Calculated properties

SrMg₇Al₅ (#8)
functional: DFT-HSE06
density of states within about 0.4 eV of the Fermi level: 0.341 states/eV per atom

FeZn₂(001) surface (#141), 21.8 Å film
functional: MACE-MPA-0 (machine-learned potential)
surface energy: 1.59 J/m²

A15 Nb3Sn (Pm-3n), Fe substituting for Sn, 1 in 8
functional: DFT-PBEsol
lattice constant a: 5.230 Å
mean distance from the doped site to its 12 nearest neighbours: 2.834 Å
change in volume per atom: -1.633 %

Sn2PtS4Se2 (Cm)
functional: HISS
calculated smallest direct gap: 2.480 eV
hole mass (harmonic mean over directions): 0.602 m_e

MgS₂(112̄0) surface (#166), 7.9 Å film
functional: DFT-PBEsol
ionization energy: 5.21 eV

In₅P₂As₃ (#119)
functional: DFT-HSE06
lattice constant a: 4.263 Å
lattice constant c: 30.08 Å
density: 5.229 g/cm³
mean distance to the nearest neighbour: 2.603 Å
shortest distance between two atoms: 2.574 Å

HfTi₅N₄ (#2), neutral V_{N} defect (next to 1 Hf and 5 Ti), 30-atom cell
functional: DFT-r2SCAN
density of states within about 0.4 eV of the Fermi level: 0.584 states/eV per atom

Cu₂CdSnTe₄ (#121)
functional: DFT-r2SCAN
calculated widest gap near the Fermi level: 0.456 eV
calculated gap between filled and empty levels: 0.175 eV

BaMgAgGe2 (I-4m2), In substituting for Ge, 1 in 18
functional: vdW-DF-cx
density of states within about 0.4 eV of the Fermi level: 0.291 states/eV per atom

Ag₆InSb (#123)
functional: DFT-r2SCAN
lattice constant a: 4.175 Å
lattice constant c: 8.656 Å

Cd₂ZnS₂Te (#156)
functional: vdW-DF-cx
remark: doubtful: it includes the strain energy of another functional's geometry
formation energy: -0.58 eV per atom

BaZrGeO₅ (#15), Sb_{Ge} defect, 1 in 4
functional: r2SCAN+rVV10
substitution energy: 2.84 eV

Gd2Si2O7 (P21/c), (010) surface, 11.0 Å film
functional: MACE-MPA-0+D3(BJ) (machine-learned potential)
surface energy: 1.31 J/m²

SrCo₂N₂(100) surface (#140), 6.0 Å film
functional: HISS
calculated smallest direct gap: 1.035 eV

Ba3Ta2O8 (R-3m), Ti substituting for Ta, 1 in 4
functional: DFT-HSE06
calculated widest gap near the Fermi level: 5.159 eV
calculated gap between filled and empty levels: 0.227 eV
net spin moment of the cell: 1 μB
largest spin moment on one atom: 0.255 μB

TiW (#146), neutral V_{Ti} defect (12-fold site), 32-atom cell, W-rich
functional: r2SCAN+D3(BJ)-ATM
remark: doubtful: it includes the strain energy of another functional's geometry
formation energy: 3.18 eV

B24C5As (Cm), middle pair
functional: AM05
remark: doubtful: it includes the strain energy of another functional's geometry
interaction energy of the pair (negative for attraction): 0.257 eV

CaLa4Te5 (I4/mmm), neutral La-on-Ca antisite, 50-atom cell
functional: DFT-r2SCAN
mean outward shift of the defect site's first shell of neighbours: 0.055 Å
largest shift of a host atom: 0.062 Å

AlB2-type TiB₂ (#191), As_{Ti} defect, 1 in 8
functional: DFT-HSE06
density of states within about 0.4 eV of the Fermi level: 0.119 states/eV per atom

Ta₂Nb₂Ru(110) surface (#139), 9.0 Å film
functional: DFT (LDA)
remark: doubtful: it includes the strain energy of another functional's geometry
surface energy: 2.78 J/m²

Pb₃SnTe₄ (#65), Se_{Te} defect (next to 4 Pb and 2 Sn), 1 in 16
functional: DFT-HSE06
remark: doubtful: the cells may differ in a second way, such as a distortion that only some of them made, so their differences needn't come from the stated change
calculated widest gap near the Fermi level: 0.755 eV
calculated gap between filled and empty levels: 0.755 eV

A15 Cr₃Rh (#223), Ni_{Cr} defect, 1 in 24
functional: HISS
remark: doubtful: the cells may differ in a second way, such as a distortion that only some of them made, so their differences needn't come from the stated change
density of states within about 0.4 eV of the Fermi level: 0.556 states/eV per atom

Cu₂Sb₂S₅, Sn_{Sb} defect in a sheet, 1 in 8
functional: DFT-PBEsol
substitution energy: -0.22 eV

PdPbF₆(112̄0) surface (#166), 11.0 Å film
functional: DFT-HSE06
ionization energy: 9.83 eV